Computed values

formula & space group & functional & result & experimental value \\
\hline
orthorhombic ZrBrCl$_2$ & Amm2 & HSE & calculated smallest direct gap 0.99 eV; calculated band gap in the presence of spin-orbit coupling 0.95 eV & - \\
orthorhombic rubidium tetracyanoplatinate & Imma & HSE & calculated smallest direct gap 3.48 eV; calculated band gap in the presence of spin-orbit coupling 3.27 eV; calculated min. direct gap (incl. SOC) 3.27 eV & - \\
monoclinic BiSr$_4$O$_7$ & P2$_1$ & HSE & calculated smallest direct gap 2.40 eV; calculated band gap in the presence of spin-orbit coupling 2.39 eV & - \\
Cs3WH8 & I-42m & HSE & calculated smallest direct gap 2.54 eV & - \\
monoclinic VInMgCl$_6$ & C2 & HSE & calculated smallest direct gap 1.72 eV & - \\
CsInPu2Cl8 & P2/m & HSE & calculated smallest direct gap 3.44 eV & - \\
Na3Sr2EuBiP2 & Amm2 & r2SCAN+rVV10 & calculated smallest direct gap 0.14 eV; calculated band gap in the presence of spin-orbit coupling 0.00 eV & - \\
monoclinic C$_{15}$H$_{11}$ClO$_2$ & P2$_1$ & HSE & calculated smallest direct gap 4.93 eV; calculated band gap in the presence of spin-orbit coupling 4.91 eV & - \\
tetragonal BeCuAsO$_4$ & I-4 & HSE & calculated smallest direct gap 2.58 eV; calculated band gap in the presence of spin-orbit coupling 2.20 eV & - \\
KCdICl2 & Cmcm & HSE & calculated smallest direct gap 3.66 eV; calculated band gap in the presence of spin-orbit coupling 3.39 eV; calculated min. direct gap (incl. SOC) 3.43 eV & - \\
monoclinic CeRbBr$_5$ & C2/c & HSE & calculated smallest direct gap 2.32 eV; calculated band gap in the presence of spin-orbit coupling 2.14 eV; calculated min. direct gap (incl. SOC) 2.16 eV & - \\
AlPSeS3 & P1 & HSE & calculated smallest direct gap 3.23 eV; calculated band gap in the presence of spin-orbit coupling 3.02 eV & - \\
monoclinic MgPdCm$_2$O$_6$ & P2$_1$/c & HSE & calculated smallest direct gap 3.22 eV; calculated band gap in the presence of spin-orbit coupling 2.73 eV & - \\
monoclinic AcLiP$_4$O$_{12}$ & C2/c & r²SCAN & calculated smallest direct gap 6.77 eV; calculated band gap in the presence of spin-orbit coupling 6.76 eV & - \\
C9H13N5O5 & P21 & HSE & calculated smallest direct gap 3.58 eV; calculated band gap in the presence of spin-orbit coupling 3.58 eV & - \\
orthorhombic GaLaSr$_2$O$_5$ & Fmmm & HSE & calculated smallest direct gap 5.06 eV; calculated band gap in the presence of spin-orbit coupling 4.99 eV & - \\
rhombohedral FeAcPb$_2$O$_6$ & R3 & HSE & calculated smallest direct gap 2.33 eV; calculated band gap in the presence of spin-orbit coupling 2.15 eV & - \\
hexagonal zinc telluride & P6$_3$mc & HSE & calculated smallest direct gap 2.33 eV; calculated band gap in the presence of spin-orbit coupling 2.02 eV; calculated min. direct gap (incl. SOC) 2.02 eV & ZnTe (cubic, F-43m): band gap 2.25 eV (300 K); ZnTe (zincblende, F-43m): band gap 2.3 eV \\
monoclinic Sn$_2$SrS$_3$ & P2$_1$/c & HSE & calculated smallest direct gap 1.57 eV; calculated band gap in the presence of spin-orbit coupling 1.41 eV; calculated min. direct gap (incl. SOC) 1.52 eV & - \\
MgNiP2O7 & P-1 & HSE & calculated smallest direct gap 5.11 eV & - \\
monoclinic W$_2$AgYO$_8$ & P2/c & HSE & calculated smallest direct gap 3.50 eV; calculated band gap in the presence of spin-orbit coupling 3.25 eV; calculated min. direct gap (incl. SOC) 3.44 eV & - \\
rhombohedral CsCrC$_2$O$_6$ & R-3 & HSE & calculated smallest direct gap 4.75 eV & - \\
orthorhombic InAcO$_3$ & Pnma & r²SCAN & calculated smallest direct gap 3.14 eV; calculated band gap in the presence of spin-orbit coupling 3.14 eV & - \\
orthorhombic Mn$_3$Cs$_2$S$_4$ & Ibam & HSE & calculated smallest direct gap 3.55 eV & - \\